Simulation summary

Within r2SCAN with HSE06 band edges, substitutional manganese on the antimony site (Mn$_{\mathrm{Sb}}$) in double perovskite YBa$_{2}$SbO$_{6}$ (in the growth that favours it most) is found to have a formation energy with Fermi level at valence band top (charge -4) of 16.43 eV.